First-principles data

Crystal & Case & Functional & EA [eV] \\
\hline
baddeleyite-type TaNO & (110) slab, t$_{film}$ = 3.5 Å & HSE12 & 3.4 \\